| compound | symmetry | case | functional | remark | result |
|---|---|---|---|---|---|
| titanium trisulfide (TiS₃) | P2₁/m | temp. 600 K | r²SCAN+rVV10 | - | cutoff frequency for 50% of the phonon heat transport 67 cm^-1; cutoff frequency for 90% of the phonon heat transport 164 cm^-1 |
| NaErO₂ | C2/c | - | r2SCAN | - | highest longitudinal-optic (LO) polar mode frequency 594 cm^-1 |
| Cu₂ZrSe₂S | C2/m | - | r2SCAN | - | electron Fröhlich parameter α_e 0.686; polaron binding energy E_pol (electron) 18 meV; polaron effective mass m*_p (electron) 1.0 m₀; Fröhlich coupling constant α for holes 0.563; polaron binding energy for holes 15 meV; hole-polaron mass m_pol 0.64 m₀ |
| Ni₂PdO₄ | Cmmm | temp. 300 K | r²SCAN+U | - | cutoff frequency for 50% of the phonon heat transport 84 cm^-1; cutoff frequency for 90% of the phonon heat transport 234 cm^-1 |
| SrAg₂GeSeS₃ | P1 | - | r2SCAN | - | frequency of the strongest IR mode 385 cm^-1; integrated intensity of the strongest infrared absorption band 321 km/mol; IR intensity summed over all modes 1878 km/mol; highest longitudinal-optic (LO) polar mode frequency 403 cm^-1 |
| ZrAl3-type Pd₃In | - | holes in the valence band | r²SCAN + spin-orbit coupling | The undoped crystal's own electrons and holes change the coefficient by 10 μV/K or more up to 10²¹ per cm³ at 300 K, up to 10²¹ at 600 K and up to 10²¹ at 900 K, and the second set's often at heavier doping and lower temperature too. Those values, of which some even have their sign reversed, hang on the overlap, and on giving electrons and holes the same relaxation time | thermoelectric power at 600 K and a carrier density of 1e+18 cm⁻³ 0 μV/K; thermoelectric power at 600 K and a carrier density of 1e+19 cm⁻³ 0 μV/K; thermoelectric power at 600 K and a carrier density of 1e+20 cm⁻³ 0 μV/K; thermoelectric power at 600 K and a carrier density of 1e+21 cm⁻³ -3 μV/K |
| antiperovskite Ca₃SnO | - | temp. 600 K | r2SCAN | - | median mean free path Λ of thermal energy carriers 5.7 nm; median group velocity v_g of the heat carriers 2.7 km s⁻¹; median lifetime of heat-carrying phonons 2.9 ps |
| LaScMoO₆ | P312 | - | HSE06 | - | optical dielectric constant 4.38; optical refractive index 2.09; Δn 0.135; below-gap reflectance 0.125; electronic polarizability α_e 15.7 Å³ per formula unit |
| MnIn(BO₃)₂ | P-1 | temp. 300 K | r²SCAN+U | - | 50% thermal conductivity accumulation frequency at 100 nm grain size 110 cm^-1; 90% thermal conductivity accumulation frequency at 100 nm grain size 277 cm^-1 |
| MgMn₃Te₄ | P-4m2 | temp. 300 K | r²SCAN+rVV10 | - | median mean free path Λ of thermal energy carriers 210 nm; median group velocity v_g of the heat carriers 1.7 km s⁻¹; median lifetime of heat-carrying phonons 110 ps |
| BaCu₂SnSeS₃ | P1 | - | r²SCAN+rVV10 and r²SCAN | signs depend on the cell's orientation | piezoelectric constant d11 2.2 pC/N; piezoelectric constant d12 1.3 pC/N; piezoelectric constant d13 -2.3 pC/N; piezoelectric constant d14 0.7 pC/N; piezoelectric constant d15 -4.5 pC/N; piezoelectric constant d16 9.1 pC/N |
| double perovskite Ba₂ScNbO₆ | - | holes in the valence band | r²SCAN + spin-orbit coupling | - | thermoelectric power at 300 K and a carrier density of 1e+18 cm⁻³ 746 μV/K; thermoelectric power at 300 K and a carrier density of 1e+19 cm⁻³ 548 μV/K; thermoelectric power at 300 K and a carrier density of 1e+20 cm⁻³ 352 μV/K; thermoelectric power at 300 K and a carrier density of 1e+21 cm⁻³ 165 μV/K |
| BaAl4 | I4/mmm | - | r2SCAN | - | maximum phonon wavenumber 346 cm^-1; centroid of the phonon DOS 195 cm^-1; Debye temperature from the mean phonon frequency 375 K; max. phononic bandgap width 22 cm^-1; E_ZPE 36.3 meV/atom; c_v at 298 K 0.467 J g⁻¹ K⁻¹ |
| lithium holmium tetraphosphate (LiHoP₄O₁₂) | C2/c | - | r2SCAN | - | electron Fröhlich parameter α_e 2.45; polaron binding energy E_pol (electron) 173 meV; polaron effective mass m*_p (electron) 0.86 m₀; Fröhlich coupling constant α for holes 12.2; averaged LO-phonon energy E_LO 68 meV |
| BiNb₃O₉ | P2₁/m | electron transport | HSE06 + spin-orbit coupling | - | thermoelectric power at 600 K and a carrier density of 1e+18 cm⁻³ -700 μV/K; thermoelectric power at 600 K and a carrier density of 1e+19 cm⁻³ -502 μV/K; thermoelectric power at 600 K and a carrier density of 1e+20 cm⁻³ -308 μV/K; thermoelectric power at 600 K and a carrier density of 1e+21 cm⁻³ -129 μV/K |
| BiRuF₆ | R-3 | - | r²SCAN and HSE06 | - | optical dielectric constant 2.92; ε_0 − ε_∞ 6.30; optical refractive index 1.71; Δn 0.046; below-gap reflectance 0.068; electronic polarizability α_e 11.2 Å³ per formula unit |